Simulation summary

PBEsol predicts that HfZr₂TiO₈ (space group No. 6) ((100) biaxial strain, ε = -0.75%) (remark: doubtful) has an electron effective mass of 3.09 m0. AM05 gives AgLi₃H₈N₄ (space group No. 82) ((001) biaxial strain, ε = -3%) an electron effective mass of 0.51 m0. PBEsol gives PbBr₂ (space group No. 136) (under biaxial strain of +1% in the (001) plane, other dimensions fixed) an electron effective mass of 0.31 m0. PW91 gives SnSi₇C₈ (space group No. 156) an electron effective mass of 0.38 m0. PBEsol gives K₂Na₃Ag₃Se₄ (space group No. 8) an electron effective mass of 0.25 m0. optB88-vdW gives In₃AlN₄ (space group No. 6) ((100) biaxial strain, ε = +1.5%) an electron effective mass of 0.07 m0. GLLB-SC predicts that InGa3O6 (space group Cm) has an electron effective mass of 0.27 m0. LAK predicts that Ba₃Pb₂O₇ (space group No. 139) has an electron effective mass of 0.34 m0. vdW-DF-C09 gives SnBr₂ (space group No. 62) ((001) biaxial strain, ε = -3.6%) an electron effective mass of 0.66 m0. LDA predicts that WO₃ (space group No. 63) has an electron effective mass of 0.36 m0. Measurements on WO3 (P21/c) find an electron mass of 0.9 m_e (298 K, approximate value). LDA predicts that Mo₂W₂Se₅Te₃ (space group No. 156) has an electron effective mass of 0.75 m0. LDA predicts that GaAlSbAs (space group No. 160) (remark: doubtful) has an electron effective mass of 0.10 m0. r²SCAN predicts that ScTaO4 (space group I-4m2) (remark: doubtful) has an electron effective mass of 0.52 m0. LDA (VWN) predicts that MgZnO₂ (space group No. 166) ((0001) biaxial strain, ε = +2.25%) has an electron effective mass of 0.25 m0. PBE predicts that Al₄P₃As (space group No. 38) has an electron effective mass of 0.31 m0. WC predicts that Rb₂Li₂TeSe₃ (space group No. 156) (pressurized to 0.5 GPa) has an electron effective mass of 0.40 m0. PBE predicts that InGa₅N₆ (space group No. 8) has an electron effective mass of 0.12 m0. PBEsol gives Ruddlesden-Popper Sr₂TiO₄ (remark: doubtful) an electron effective mass of 0.59 m0. LDA gives In₃Al₃PAs₅ (space group No. 156) ((0001) biaxial strain, ε = -3%) an electron effective mass of 0.06 m0. PBEsol predicts that AgNa₇O₄ (space group No. 166) has an electron effective mass of 0.44 m0. AM05 gives Na₂Si₂O₅ (space group No. 123) an electron effective mass of 0.39 m0. r2SCAN+rVV10 predicts that BiSb₃SeTe₅ (space group No. 8) (remark: doubtful: the gap is so narrow that the bands may be inverted) has an electron effective mass of 0.12 m0. LDA gives Pb₄CdSnTe₆ (space group No. 164) (remark: doubtful) an electron effective mass of 0.13 m0. PBE predicts that Ge₃N₄ (space group No. 220) ((111) biaxial strain, ε = -1.5%) has an electron effective mass of 0.23 m0. GLLB-SC predicts that PbZnSSe (space group No. 25) has an electron effective mass of 0.34 m0. SCAN gives K₃TaO₈ (space group No. 121) ((001) biaxial strain, ε = -0.8%) an electron effective mass of 1.53 m0. r²SCAN predicts that cubic AlF₃ (under biaxial strain of +2% in the (001) plane, other dimensions fixed) has an electron effective mass of 0.55 m0. LDA gives Na₃CuO₃ (space group No. 136) (under biaxial strain of +1.5% in the (110) plane, other dimensions fixed) (remark: doubtful) an electron effective mass of 2.20 m0. PBEsol predicts that InSc₃Al₂N₆ (space group No. 156) has an electron effective mass of 0.34 m0. TPSS gives K2PtI6 (space group Fm-3m) an electron effective mass of 0.37 m0. optB88-vdW predicts that Pb₅SSe₂Te₂ (space group No. 160) (under biaxial strain of +2.4% in the (0001) plane, other dimensions fixed) has an electron effective mass of 0.15 m0. PBEsol predicts that MgZn₂Te₃ (space group No. 44) ((001) biaxial strain, ε = +2%) has an electron effective mass of 0.11 m0.